First-principles data

1. Gd3Ni2Ga9 in Immm, (011) surface: r²SCAN work function 4.10 eV
2. ZrAuZn₂ in Cmcm, no. 63, (110) slab: r²SCAN work function 4.50 eV
3. As₃Se₄ in C2/m, no. 12, (112̄) slab: r²SCAN+rVV10 work function 4.66 eV
4. Ca₂Pt₂Sn in C2/c, no. 15, (101) slab: r²SCAN+rVV10 work function 3.53 eV
5. hR24-WB3 in R-3m, (11-23) surface: r²SCAN work function 4.87 eV
6. ThMoSi₂ in Pnma, no. 62, (112) slab: r²SCAN+rVV10 work function 4.14 eV
7. o-MoRuP, (112) slab: r²SCAN work function 4.48 eV
8. NiRh₃ in P6₃/mmc, no. 194, (303̄1) slab: r²SCAN work function 4.90 eV
9. super-Cmcm InSb, (001) slab: r²SCAN+rVV10 work function 4.64 eV [experiment: InSb (zinc blende, F-43m): work function 4.77 eV]
10. Sc₂N in R3̄m, no. 166, (101̄4) slab: PBEsol work function 2.80 eV
11. ScAu₂In in Fm3̄m, no. 225, (211) slab: r²SCAN work function 4.06 eV
12. TaNiP in Pnma, no. 62, (112) slab, spin polarisation off: r²SCAN work function 4.61 eV